Calculated properties

Formula  Symmetry  Case  Functional  Smallest ħω of the three localized H modes in a rigid host lattice [meV]  Second-lowest of the three local vibrational mode energies of H (host atoms fixed) [meV]  ħω_max of the three H modes (fixed host) [meV]
Ta4N5  I4/m  interstitial H, most stable site, H next to 1 N  r2SCAN  104  106  394